Simulation summary

B2GP-PLYP-D3(BJ)//ωB97X-D3(BJ) gives the HONO⁻ + O dissociation channel of electron attachment to an isolated HNO₃ molecule (parent molecule: nitric acid) (remark: not checked against measurements) a reaction threshold energy from thermochemistry at 0 K of 2.70 eV.

ωB97M-V//ωB97X-D3(BJ) gives the gas-phase dissociation HfCpF2⁻ → HfF2⁻ + Cp (remark: not checked against measurements) a dissociation energy (T = 0 K) of 3.92 eV.